Simulation summary

When the gas-phase ion-pair formation e⁻ + Ru(O2CH)3 → Ru(O2CH)2⁺ + O2CH⁻ + e⁻ is calculated with B2GP-PLYP-D3(BJ)//ωB97X-D3(BJ) (remark: not checked against measurements), the thermodynamic threshold (T = 0 K) is 8.36 eV. We ran B2GP-PLYP-D3(BJ)//ωB97X-D3(BJ) on electron-impact ion-pair formation from gas-phase RuHF giving RuF⁺ and H⁻ (remark: not checked against measurements; a ground state's spin is unsure) and found that its thermodynamic threshold (T = 0 K) is 10.33 eV. When the gas-phase dissociative ionization e⁻ + Ir(PF3)4 → Ir(PF3)3 + PF3⁺ + 2 e⁻ is calculated with PBE0-D3(BJ)//ωB97X-D3(BJ) (remark: not checked against measurements), the thermodynamic threshold (T = 0 K) is 13.06 eV. When the gas-phase ion-pair formation e⁻ + SiF2(OH)2 → SiF(OH)2⁺ + F⁻ + e⁻ is calculated with B2GP-PLYP-D3(BJ)//ωB97X-D3(BJ) (remark: not checked against measurements), the thermodynamic threshold (T = 0 K) is 11.03 eV. We ran CCSD(T)//ωB97X-D3(BJ) on electron-impact polar dissociation of La(OH) gas to OH⁻ + La⁺ (remark: not checked against measurements; an atom's spin-orbit lowering may be too small) and found that its thermodynamic threshold (T = 0 K) is 9.33 eV. When HfCl4⁻ formation through loss of neutral CO in DEA to gaseous HfCl4(CO) is calculated with ωB97M-V//ωB97X-D3(BJ) (remark: not checked against measurements), the thermodynamic threshold (T = 0 K) is -0.95 eV. When the gas-phase dissociative ionization e⁻ + Si(allyl)H3 → Si(allyl)H2 + H⁺ + 2 e⁻ is calculated with CCSD(T)//ωB97X-D3(BJ) (remark: not checked against measurements), the thermodynamic threshold (T = 0 K) is 17.63 eV. We ran ωB97M-V//ωB97X-D3(BJ) on CHF2CFOCH2CF3⁺ formation from gas-phase CF3CH2OCF2CHF2 (e⁻ + CF3CH2OCF2CHF2 → CHF2CFOCH2CF3⁺ + F + 2e⁻) (parent molecule: 1,1,2,2-tetrafluoroethyl 2,2,2-trifluoroethyl ether) and found that its thermodynamic threshold (T = 0 K) is 12.76 eV. When the gas-phase DEA reaction Si2H5 + e⁻ → SiH3SiH⁻ + H is calculated with B2GP-PLYP-D3(BJ)//ωB97X-D3(BJ) (remark: not checked against measurements), the thermodynamic threshold (T = 0 K) is 1.47 eV. When the gas-phase electron-impact dissociative ionization e + Hf(SH)4 → Hf(SH)3⁺ + SH + 2e is calculated with ωB97M-V//ωB97X-D3(BJ) (remark: not checked against measurements), the thermodynamic threshold (T = 0 K) is 11.11 eV. We ran PBE0-D3(BJ)//ωB97X-D3(BJ) on the gas-phase dissociative electron attachment e⁻ + RuH(CO)4 → Ru(CO)4⁻ + H (remark: not checked against measurements) and found that its thermodynamic threshold (T = 0 K) is 0.36 eV. When dissociative electron ionisation of isolated Mn(OH)(CO)3 (products: Mn(CO)3, OH⁺, 2 e⁻) is calculated with B2GP-PLYP-D3(BJ)//ωB97X-D3(BJ) (remark: not checked against measurements; the double hybrid and the other functionals disagree; spin-contaminated), the thermodynamic threshold (T = 0 K) is 18.11 eV. When the gas-phase dissociative electron attachment e⁻ + PH2(OEt) → PH2⁻ + OEt is calculated with r2SCAN-D4//ωB97X-D3(BJ) (remark: not checked against measurements; a structure keeps a stray imaginary mode), the thermodynamic threshold (T = 0 K) is 1.92 eV. When the gas-phase dissociative ionization e⁻ + MoF5(SH) → MoF5⁺ + SH + 2 e⁻ is calculated with r2SCAN-D4//ωB97X-D3(BJ) (remark: not checked against measurements), the thermodynamic threshold (T = 0 K) is 11.34 eV. We ran PBE0-D3(BJ)//ωB97X-D3(BJ) on the RuF2 + O⁺ + 2e⁻ channel in the electron ionization of gas-phase RuOF2 (remark: not checked against measurements) and found that its thermodynamic threshold (T = 0 K) is 17.75 eV. We ran CCSD(T)//ωB97X-D3(BJ) on the gas-phase DEA reaction VOF3 + e⁻ → VF3⁻ + O (remark: not checked against measurements; a large triples correction) and found that its thermodynamic threshold (T = 0 K) is 4.25 eV.